Simulation summary

Na3P3O9·6H2O (P-1, #2) | r2SCAN+rVV10 | hole mass (at 8° from b) 32 m_e